DFT results

clean a-InGaZnO4 slab, surface Zn atom (bonded to 3 O, and to F of the adsorbate; 1.5 Å below the adsorbate-free surface's top heavy atom) beside reacted HF (split into F (on In and Zn) and H (on O)), 0.86 nm⁻² coverage; r²SCAN ΔSCF on r²SCAN+rVV10 geometries (remark: its lab check passed, but had no case like this; one small patch, and a learned potential made the glass; other products may be lower); core-level Zn 2p3/2 binding-energy shift (relative to the substrate's own line) 0.80 eV; initial-state part of the Zn 2p3/2 shift (relative to the substrate's own line) 0.55 eV; final-state (screening) part of the Zn 2p3/2 shift (relative to the substrate's own line) 0.25 eV